Simulation summary

## ThCoCl$_6$ in #13
r2SCAN+U+rVV10 results
mean atomic volume: 24.6 Å³/atom

## Cs2Se2O7 in P1
r²SCAN results
mean atomic volume: 22.7 Å³/atom

## Au$_2$Ca$_2$O$_3$ in #25
r²SCAN results
mean atomic volume: 14.9 Å³/atom

## FeNiHTeO$_6$ in #4
r2SCAN+U results
mean atomic volume: 10.0 Å³/atom

## Au$_3$P$_2$ in #63, NSP calculation
r2SCAN+rVV10 results
mean atomic volume: 19.6 Å³/atom

## Mn13Pd7Ga in C2
r²SCAN results
mean atomic volume: 14.7 Å³/atom

## Be$_{16}$PtIr$_4$Ge$_3$ in #215
r²SCAN results
mean atomic volume: 9.8 Å³/atom

## Mn$_2$LaB$_6$ in #71
r²SCAN results
mean atomic volume: 9.7 Å³/atom

## Sc$_2$YNdO$_6$ in #31
r²SCAN results
mean atomic volume: 12.6 Å³/atom

## AuAl2TiS5 in Pmmm
r2SCAN+rVV10 results
mean atomic volume: 20.9 Å³/atom

## Pd$_3$NiFe$_4$ in #139
r²SCAN results
mean atomic volume: 13.1 Å³/atom

## WRh3As5 in P21/m
r2SCAN+rVV10 results
mean atomic volume: 16.8 Å³/atom

## RuCrBa$_2$O$_6$ in #187
r²SCAN results
mean atomic volume: 13.4 Å³/atom

## Sn2C in P-3m1
r²SCAN results
mean atomic volume: 28.2 Å³/atom

## Sr2As in P21/c
r2SCAN+rVV10 results
mean atomic volume: 36.2 Å³/atom

## K$_2$GeSiB$_6$ in #160
r²SCAN results
mean atomic volume: 13.2 Å³/atom

## Cr2SnO5 in Pnna
r2SCAN+U+rVV10 results
mean atomic volume: 10.6 Å³/atom

## WNi3P4 in P63/mmc
r2SCAN+rVV10 results
mean atomic volume: 12.8 Å³/atom

## GaScO in #13, NSP calculation
r²SCAN results
mean atomic volume: 14.2 Å³/atom

## Rh$_2$NiSb$_3$ in #187
r2SCAN+rVV10 results
mean atomic volume: 18.3 Å³/atom

## In$_2$Ir$_3$NiCo in #2
r²SCAN results
mean atomic volume: 15.8 Å³/atom

## MoNbGaO$_7$ in #146
r2SCAN+rVV10 results
mean atomic volume: 18.1 Å³/atom

## PdFeSb$_4$ in #10
r2SCAN+rVV10 results
mean atomic volume: 21.6 Å³/atom

## Pt3C in C2/m
r²SCAN results
mean atomic volume: 14.2 Å³/atom